Calculated properties

Within MS2, monoclinic aluminium orthophosphate in P21, No. 4 (remark: doubtful: it includes the strain energy of another functional's geometry) is found to have a ΔE (vs. I-4 phase) of 5.49 meV/atom.